DFT results

NaCuHfSe₃ (space group Pnma, orthorhombic) was studied in hybrid DFT (HSE06), where its phonon mean free path at 50% cumulative lattice thermal conductivity at 300 K (BTE, HSE06) equals 16.7 nm, its directionally averaged lattice thermal conductivity κL of the isotopically pure crystal at 300 K from the HSE06 phonon BTE equals 1.27 W/m-K and its fraction of the scattering of heat-carrying phonons arising from four-phonon (4ph) processes in an HSE06 Boltzmann transport calculation at 300 K equals 16.0 %.
Within DFT (r2SCAN), Ca₅Ge₃ (space group I4/mcm, tetragonal) is found to have an energy width of the hyperbolic regime of 0.00 eV, a C* value in CIELAB colour space of 9, a lightness in CIE L*a*b* colour space of 76, a color coordinate a* of -8, a b* color value (+ yellow, − blue) of -3 and a solar absorptance of a flat surface of 57 %.
Within DFT (PBEsol), AcPt₂In₄ (space group Pnma, orthorhombic) is found to have a calculated band gap of 0.00 eV.
Within r2SCAN0, SrCaO2 (space group P4/mmm) is found to have a calculated minimum direct band gap of 6.02 eV, a crystal density of 4.30 g/cc and an energy relative to competing phases of 55 meV/atom.
AgZnGaTe₃ (space group Cm, monoclinic) was studied in r2SCAN+rVV10, where its maximum directional lattice thermal conductivity at 300 K from the Boltzmann transport equation with r2SCAN equals 3.45 W/m-K.
Within Boltzmann equation in r2SCAN+rVV10, Hg₄SeS₃ (space group Pmn2₁, orthorhombic) is found to have an average relative linewidth ⟨Γ/ω⟩ at 300 K from the r2SCAN phonon Boltzmann equation of 16.38 %.
Cu2ZnGeTe4 (space group I-42m) (temperature: 300) was studied in Boltzmann equation in the hybrid HSE06, where its mode-averaged relative phonon linewidth ⟨Γ/ω⟩ (HSE06 + BTE, 300 K) equals 1.26 % and its relative coherence contribution to the lattice thermal conductivity at 300 K (BTE, HSE06) equals 1.17 %.
Within Ziman's formula (on r2SCAN's electron-phonon coupling, with PBEsol's spin-orbit correction), FeB-type HfSi is found to have a phonon-limited temperature coefficient of resistivity α (300 K) of 0.390 % per K.
Within DD-RSH-CAM with spin-orbit coupling, GaSi₂O₆ (space group P1̄, triclinic) is found to have a calculated minimum direct energy gap less the fundamental gap with the dielectric-dependent range-separated hybrid DD-RSH-CAM of 0.00 eV.
Within Boltzmann equation in r2SCAN, KCuScTe₃ (space group Cmcm, orthorhombic) is found to have a fraction of the phonon thermal conductivity carried by interband tunneling at 300 K (r2SCAN BTE) of 10.21 % and an average relative linewidth ⟨Γ/ω⟩ at 300 K from the r2SCAN phonon Boltzmann equation of 3.42 %.
BiGaS₃ (space group P2₁/m, monoclinic) was studied in r2SCAN+rVV10, where its phononic thermal conductivity κph parallel to the crystallographic a axis at 300 K from the BTE at the r2SCAN level equals 1.06 W/m-K, its κ_lat,b (300 K, BTE, r2SCAN) equals 6.49 W/m-K, its c-axis lattice thermal conductivity at 300 K from the Boltzmann transport equation with r2SCAN equals 1.89 W/m-K, its r2SCAN BTE mean free path Λ50 at 50% thermal conductivity accumulation at 300 K equals 30.2 nm, its isotopically pure average lattice thermal conductivity at 300 K (r2SCAN, BTE) equals 3.20 W/m-K and its r2SCAN BTE 4ph share of heat-carrying phonon scattering at T = 300 K equals 9.0 %.
Within r2SCAN+rVV10, from the optical spectrum, Ni₂MnTe₃ (space group P6₃/mmc, hexagonal) is found to have a Drude plasma frequency of 1.89 eV.
Co2VAl (space group Fm-3m) (j: 0.2, double counting: fixed, bands: r2scan, kelvin: 600) was studied in r2SCAN+DMFT at 600 K with J = 0.2 eV and a fixed double counting (remark: with mostly assumed scattering), where its paramagnetic DMFT electronic thermal conductivity at 600 K equals 16.5 W/m-K.
La₃Au₄Si₄ (space group Immm, orthorhombic) was studied in DFT (r2SCAN), where its plasma energy ħω_p (r2SCAN) equals 2.95 eV, its r2SCAN square-wire resistivity ρ (w = 8 nm, T = 300 K) equals 58.2 μΩ·cm, its r2SCAN electron-phonon resistivity at 77 K in the Ziman approximation equals 8.95 μΩ·cm, its electron transport lifetime τtr at 300 K (Drude model, r2SCAN) equals 10.9 fs, its phonon-limited temperature coefficient of resistivity α (300 K) equals 0.360 % per K and its r2SCAN electrical resistivity anisotropy ratio (max/min) equals 3.23.
K₂Al₂Te₃S (space group C2, monoclinic) was studied in r2SCAN+rVV10, where its E_f equals -1.04 eV/atom.
ZnGa₂S₄ (space group P4̄2m, tetragonal) was studied in DFT (r2SCAN), where its phononic thermal conductivity κph parallel to the crystallographic a axis at 300 K from the BTE at the r2SCAN level equals 16.68 W/m-K, its κ_lat,b (300 K, BTE, r2SCAN) equals 16.68 W/m-K, its c-axis lattice thermal conductivity at 300 K from the Boltzmann transport equation with r2SCAN equals 14.13 W/m-K, its r2SCAN BTE mean free path Λ50 at 50% thermal conductivity accumulation at 300 K equals 130.5 nm, its isotopically pure average lattice thermal conductivity at 300 K (r2SCAN, BTE) equals 16.52 W/m-K and its r2SCAN BTE 4ph share of heat-carrying phonon scattering at T = 300 K equals 7.5 %.
Within isotropic Eliashberg theory in r2SCAN, ScPt2Si (space group Pnma) is found to have a Tc (iso. Eliashberg, r2SCAN) of 0.0 K.
ilmenite-type MnSnO3 (space group R-3) was studied in r2SCAN+U, where its magnetic moment per atom equals 0.00 Bohr magnetons per atom.
Sr₄SnN₄ (space group P1̄, triclinic) was studied in phonons at Γ and the response to a field (r2SCAN+U), where its DC dielectric constant specified in the AMSET settings equals 17.1 and its effective polar-optical-phonon (POP) energy equals 46 meV.
SnGeO₄ (space group I4₁md, tetragonal) was studied in the Bethe-Salpeter equation for an X-ray absorption spectrum (on r2SCAN's bands) (remark: at one of O's 2 sites), where its σ_abs at the first O K-edge XAS peak (BSE) equals 1.88 Mb.
Within MPB, on r2SCAN with the gap of HSE06, AlSiTe (space group R3̄m, rhombohedral) is found to have a smallest centre-to-centre separation of a waveguide pair at λ = 1550 nm of 1263 nm.
MgHgTe₂ (space group I4̄2d, tetragonal) was studied in DFT (r2SCAN), where its dω/dP of the highest-frequency Γ-point mode equals 10.82 cm⁻¹ per GPa, its −∂ln ω/∂ln V of the highest-frequency phonon at Γ equals 1.64, its dω/dP of the highest Raman-active mode equals 10.82 cm⁻¹ per GPa, its lowest mode Grüneisen parameter among Γ-point phonons above 50 cm⁻¹ equals -1.08, its bulk modulus under hydrostatic pressure equals 39 GPa and its highest zone-centre vibrational wavenumber excluding the longitudinal-optical (LO) shift equals 255 cm⁻¹.
Within hybrid DFT (HSE06), Cs2SiP2 (space group Ibam) is found to have a magnetic moment per atom of 0.00 Bohr magnetons per atom.
Pr3O4I (space group Cmcm) was studied in DFT (r2SCAN), where its V/N equals 20.8 Å³ per atom.